Computed values

When the Ir(100) surface reaction Cp + O → cyclo[CCHCHCHCH] + OH (all species adsorbed) is calculated with RPBE//rev-vdW-DF2, the E_TS − E_IS, with the reactants adsorbed separately as the initial state is 1.15 eV.

We ran RPBE//rev-vdW-DF2 on the reaction Rh(CH2CHCH2)(CO)2* + O* → Rh(CO)2* + CH2CH(CH2)O* on Rh(100) (remark: the saddle is only one stage's, and another may be higher; a much lower path may exist; DFT didn't follow the whole path) and found that its E_TS − E_IS, with the reactants adsorbed separately as the initial state is 1.22 eV.

We ran r2SCAN+rVV10//rev-vdW-DF2 on the reaction MoH2(EtCp)2* + H* → MoH(EtCp)2* + H2* on Mo(110) precovered with 9.1 H per nm² (1.75 nm² cell) (remark: the same calculation in rev-vdW-DF2 missed its lab check on clean surfaces' barriers; an adsorbate's ring lies on the surface, and has nearly left its metal; the barrier may be too high, as the path starts above the reactants' lowest state) and found that its E_TS − E_IS, with the reactants adsorbed separately as the initial state is 2.67 eV.

We ran optB88-vdW//rev-vdW-DF2 on Hf(NH)I* + H* → Hf(NH)* + HI* on HfN(100) (Hf/N termination) (remark: the same calculation in rev-vdW-DF2 missed its lab check; freeing the products takes more than this barrier; probably too high; only an estimate, as no saddle converged; a reactant or product has no intact minimum) and found that its E_TS − E_IS, with the reactants adsorbed separately as the initial state is 3.35 eV.